Simulation summary

Formula; Case; Method; Bader charge on the In atom [e]; Hirshfeld atomic spin moment, In [Bohr magnetons]; Total magnetisation [Bohr magnetons]; Shortest In-B distance [Å]; Shortest In-N distance [Å]
In (single atom) / free-standing 1L h-BN with tetravacancy (1 B + 3 adjacent atoms missing); at its landing site; r²SCAN+rVV10; 0.45; 0.26; 1; 2.73; 2.83